With r²SCAN+rVV10, we obtain for CuK11Si12O12N12 (space group P1) a shear modulus of 46 GPa and an elastic modulus (E) of 118 GPa. Calculations on HfGe2MoTe3O2F16 (space group C2) with r²SCAN+rVV10 yield a net magnetization of 0.00 μB/atom. Calculations on Nb12AuLi59O60 (space group P2/m) with r²SCAN yield a net magnetization of 0.00 μB/atom. Calculations on Ga6PtK (space group P4/mmm) with GGA-PBEsol yield a ΔEf of -0.32 eV atom⁻¹. With r²SCAN, we obtain for a (110) slab of Na4SiO4 (sodium orthosilicate) (space group P-421c) an ionization potential of 3.89 eV. With r²SCAN, we obtain for ZnY5SrS5 (space group P4/nmm) a K0 of 79 GPa. Calculations on a (0001) slab of Pb2Hf2N (space group P-3m1) with r²SCAN yield a work function Φ of 4.43 eV. Calculations on Hf4Se7S (space group P3m1) with r²SCAN+rVV10 yield a K0 of 35 GPa.